Formula & Space group & Case & Method & Remark & Result \\
\hline
monoclinic RuMn₃O₈ & Pm & uniaxial [100] strain of -0.8% & PBE & not the ground state; doubtful & longest distance from Ru to its first shell of neighbours 2.015 Å; mean transverse strain 0.298 % \\
trigonal InAl₂Sb₃ & P3m1 & - & PBE+D3 & - & electron effective mass 0.05 electron masses \\